Calculated properties

Q: What does r2SCAN with half a core hole give for an O atom (neighbours Ga at 1.87 Å (which has 4 O), Zn at 2.09 Å (3 O), In at 2.09 Å (6 O); 3.26 Å from the defect) at an O vacancy (charge 0; the missing O was bonded to 2 Ga and 1 Zn; nearest metals Ga at 2.3 Å, Zn at 2.7 Å, Ga at 3.1 Å, Ga at 3.2 Å and Zn at 3.5 Å) in InGaZnO4 in the amorphous state (broadening of 1 eV, energy axis shifted so the ZnO peak matches experiment) (remark: such values missed their lab check; a learned potential made the glass; includes a lasting rearrangement of the glass)?
A: The oxygen K-edge XAS onset (0.25 Mb cross-section threshold) is 531.61 eV, the E_centroid (O K-edge XAS, 528–548 eV) is 538.45 eV, the O K-edge XAS peak position (1st of 2 peaks) is 534.0 eV and the absorption peak position E_peak at the O K edge (peak 2 of 2) is 538.6 eV.

Q: What does r2SCAN with a full core hole give for an O atom (neighbours Ga at 1.91 Å (which has 5 O), Zn at 1.99 Å (4 O), In at 2.17 Å (5 O), In at 2.30 Å (6 O)) in amorphous InGaZnO_x (In/Ga/Zn molar ratio 2/1/2) (quenched, defect-free, sample ID 3, 1 eV broadening applied, energy calibrant: measured ZnO peak) (remark: such values missed their lab check; a learned potential made the glass)?
A: The oxygen K-edge XAS onset (0.25 Mb cross-section threshold) is 532.46 eV, the E_centroid (O K-edge XAS, 528–548 eV) is 538.34 eV, the O K-edge XAS peak position (1st of 2 peaks) is 535.2 eV and the absorption peak position E_peak at the O K edge (peak 2 of 2) is 538.1 eV.

Task: estimate the LAK with a full core hole on r2SCAN geometries result for an O atom (neighbours In at 2.08 Å (which has 5 O), In at 2.11 Å (6 O), In at 2.14 Å (5 O)) in amorphous In-Ga-Zn oxide (In:Ga:Zn = 2:1:1) (defect-free, quenched sample 1, 1 eV broadening, energy scale calibrated to ZnO's measured peak) (remark: such values missed their lab check; a learned potential made the glass).
Answer: oxygen K-edge XAS onset (0.25 Mb cross-section threshold) 531.49 eV, E_centroid (O K-edge XAS, 528–548 eV) 538.47 eV, O K-edge XAS peak position (1st of 2 peaks) 533.2 eV and absorption peak position E_peak at the O K edge (peak 2 of 2) 540.3 eV

Task: estimate the r2SCAN with a full core hole result for an O atom (neighbours Zn at 1.96 Å (which has 4 O), In at 2.02 Å (4 O), In at 2.12 Å (5 O)) in amorphous In-Ga-Zn oxide (In:Ga:Zn = 5:1:6) (defect-free, quenched sample 3, 1 eV broadening, energy scale calibrated to ZnO's measured peak) (remark: such values missed their lab check; a learned potential made the glass).
Answer: oxygen K-edge XAS onset (0.25 Mb cross-section threshold) 531.01 eV, E_centroid (O K-edge XAS, 528–548 eV) 538.66 eV, O K-edge XAS peak position (1st of 4 peaks) 532.8 eV, absorption peak position E_peak at the O K edge (peak 2 of 4) 536.3 eV, O K-edge XAS peak energy E_peak (3rd of 4) 538.7 eV and 4th peak energy in O K-XANES (of 4 peaks) 541.6 eV